Relaxed structures from a DFT study of an ordered monolayer of the alcohol C12H26O (R-OH → RO* + H*, R = dodecyl, H* on a surface anion) on bare RuO2(110)

They can include metastable forms, forms that only their symmetry keeps from distorting, and reference structures, such as a clean host or a free molecule. Many lattices were held, and may come from another functional. Learned potentials proposed many of the starting structures, and made any amorphous part.

A slab (12 C, 26 H, 25 O and 12 Ru atoms), relaxed in rev-vdW-DF2 with the first 12 atoms held:
75
Lattice="5.1393 -3.4846 0 3.544 5.2269 0 0 0 42" pbc="T T F"
O 2.57 -1.742 1
O 0 0 1
Ru 3.855 -2.614 2.229
O 4.937 -1.017 2.229
Ru 1.285 -0.871 2.229
O 2.367 0.725 2.229
Ru 4.342 0.871 2.229
O 6.316 1.017 2.229
Ru 1.772 2.613 2.229
O 3.747 2.759 2.229
O 2.57 -1.742 3.457
O 0 0 3.457
O 4.352 0.883 4.136
O 1.78 2.626 4.14
Ru 2.577 -1.731 5.4
O 4.546 -1.59 5.38
Ru 0.009 0.012 5.409
Ru 5.624 0.013 5.366
O 1.981 0.15 5.377
O 6.72 1.611 5.407
Ru 3.074 1.745 5.364
O 4.149 3.355 5.404
O 4.342 0.876 6.626
O 1.777 2.607 6.585
O 2.59 -1.698 7.332
O 0.043 0.055 7.36
Ru 6.929 -0.829 8.485
O 6.339 1.049 8.502
Ru 3.874 -2.579 8.601
O 4.962 -0.971 8.619
Ru 1.31 -0.836 8.616
O 2.408 0.779 8.62
Ru 4.37 0.906 8.581
O 3.752 2.787 8.572
O 5.167 -3.433 9.694
O 6.098 3.456 9.993
H 5.588 2.728 10.433
O 4.456 1.033 10.528
H 6.862 -0.836 10.567
H 6.951 0.915 10.987
H 4.536 -0.939 11.183
C 6.538 -0.049 11.323
C 5.01 0.039 11.387
H 4.013 2.831 11.727
H 4.725 0.336 12.417
H 3.715 4.445 12.385
C 2.087 3.045 12.634
C 3.581 3.365 12.589
H 1.928 1.972 12.852
H 6.261 2.687 12.877
H 2.468 -0.911 13.506
H 6.744 0.122 13.458
C 5.847 3.245 13.741
C 4.345 2.978 13.851
H 5.004 -2.615 14.056
H 4.179 1.904 14.071
H 4.731 -0.996 14.71
H 3.938 3.527 14.723
C 4.574 -2.073 14.921
C 6.619 2.87 15.005
H 6.464 1.795 15.224
H 2.122 0.779 15.253
H 1.853 2.386 15.937
H 6.193 3.416 15.869
C 1.69 1.307 16.126
C 5.328 -2.457 16.193
H 3.57 5.178 16.402
H 4.402 0.659 16.453
H 4.893 -1.913 17.054
H 4.134 2.259 17.176
C 3.944 1.182 17.31
C 2.445 0.895 17.39
H 2.28 -0.183 17.576
H 4.472 0.858 18.221
H 2.011 1.422 18.26

A slab (12 C, 26 H, 25 O and 12 Ru atoms), relaxed in rev-vdW-DF2 with the first 12 atoms held:
75
Lattice="5.1393 -3.4846 0 3.544 5.2269 0 0 0 42" pbc="T T F"
O 2.57 -1.742 1
O 0 0 1
Ru 3.855 -2.614 2.229
O 4.937 -1.017 2.229
Ru 1.285 -0.871 2.229
O 2.367 0.725 2.229
Ru 4.342 0.871 2.229
O 6.316 1.017 2.229
Ru 1.772 2.613 2.229
O 3.747 2.759 2.229
O 2.57 -1.742 3.457
O 0 0 3.457
O 6.902 -0.883 4.135
O 4.335 0.858 4.14
O 4.535 -1.611 5.407
Ru 5.63 -0.012 5.365
O 1.966 0.131 5.403
O 6.709 1.591 5.381
Ru 3.042 1.74 5.363
O 4.134 3.335 5.377
Ru 6.106 3.473 5.409
Ru 3.539 5.216 5.401
O 4.338 0.878 6.584
O 1.773 2.61 6.624
O 3.526 5.183 7.333
O 6.073 3.431 7.359
O 4.917 -1.048 8.502
Ru 4.326 0.831 8.484
Ru 6.885 -0.904 8.58
O 2.363 0.699 8.572
O 6.292 0.972 8.618
Ru 7.38 2.58 8.6
O 3.708 2.707 8.62
Ru 4.806 4.321 8.617
O 6.088 3.434 9.697
O 5.157 -3.455 9.992
H 0.529 0.759 10.429
O 6.796 -1.034 10.527
H 4.4 0.841 10.566
H 4.303 -0.909 10.984
H 6.723 0.936 11.188
C 4.718 0.052 11.321
C 6.246 -0.041 11.388
H 2.106 0.668 11.722
H 2.398 -0.95 12.373
H 6.528 -0.343 12.417
C 2.535 0.129 12.583
C 4.028 0.445 12.631
H 4.19 1.517 12.849
H 4.997 -2.675 12.866
H 4.508 -0.119 13.455
H 3.643 4.406 13.492
C 0.267 0.249 13.73
C 1.769 0.512 13.845
H 6.25 2.637 14.038
H 1.937 1.584 14.07
H 2.173 -0.043 14.715
H 6.516 1.014 14.684
C 6.676 2.088 14.901
C 4.631 -2.86 14.992
H 4.789 -1.786 15.214
H 3.986 2.736 15.236
H 5.051 -3.409 15.856
H 4.251 1.117 15.894
C 4.417 2.193 16.1
C 5.918 2.468 16.174
H 2.54 -1.685 16.39
H 6.843 -0.641 16.442
H 6.349 1.916 17.032
H 1.971 1.227 17.128
C 2.162 2.302 17.286
C 3.662 2.585 17.371
H 3.828 3.66 17.573
H 6.776 -0.88 18.205
H 4.095 2.044 18.232

A slab (12 C, 26 H, 25 O and 12 Ru atoms), relaxed in rev-vdW-DF2 with the first 12 atoms held:
75
Lattice="5.1393 -3.4846 0 3.544 5.2269 0 0 0 42" pbc="T T F"
O 2.57 -1.742 1
O 0 0 1
Ru 3.855 -2.614 2.229
O 4.937 -1.017 2.229
Ru 1.285 -0.871 2.229
O 2.367 0.725 2.229
Ru 4.342 0.871 2.229
O 6.316 1.017 2.229
Ru 1.772 2.613 2.229
O 3.747 2.759 2.229
O 2.57 -1.742 3.457
O 0 0 3.457
O 4.326 0.851 4.133
O 1.759 2.592 4.139
O 4.53 -1.621 5.412
Ru 5.605 -0.01 5.361
O 1.96 0.123 5.415
O 6.698 1.585 5.368
Ru 3.056 1.723 5.362
O 4.135 3.325 5.372
Ru 6.103 3.465 5.402
Ru 3.531 5.206 5.411
O 6.906 -0.867 6.579
O 4.344 0.87 6.62
O 6.076 3.407 7.336
O 8.618 1.649 7.362
O 4.925 -1.079 8.538
O 2.329 0.666 8.465
Ru 1.748 2.545 8.474
Ru 4.301 0.793 8.578
Ru 7.359 2.554 8.624
O 3.714 2.677 8.646
Ru 4.798 4.294 8.608
O 6.257 0.933 8.657
O 3.516 5.168 9.696
O 2.595 -1.704 9.992
H 3.101 -0.94 10.409
O 4.1 0.53 10.523
H 1.858 2.138 10.544
H 4.419 2.498 11.079
C 3.828 1.623 11.397
C 2.355 2.003 11.551
H 4.742 -1.716 11.666
H 1.432 0.054 11.827
H 2.309 3.008 12.01
C 1.504 1.024 12.351
H 4.197 1.319 12.397
C 5.244 -1.918 12.627
H 6.01 3.155 12.845
H 7.799 1.417 12.94
H 5.332 -0.937 13.136
H 2.025 0.827 13.31
C 4.382 -2.848 13.474
C 6.551 2.965 13.791
H 3.792 2.875 14.08
H 5.585 1.078 14.218
H 3.134 -1.272 14.273
H 4.909 -3.088 14.418
C 5.707 2.07 14.697
C 4.33 2.647 15.021
H 6.69 -1.046 15.205
H 3.397 0.733 15.388
H 4.453 3.62 15.535
H 6.254 1.879 15.64
C 3.476 1.72 15.885
C 2.072 2.252 16.165
H 4.417 -1.494 16.327
H 1.18 0.319 16.517
H 7.28 -0.247 16.666
H 3.997 1.531 16.843
C 1.229 1.304 17.019
C 4.953 -1.664 17.275
H 4.973 -0.704 17.817
H 4.361 -2.375 17.873
H 1.743 1.127 17.982
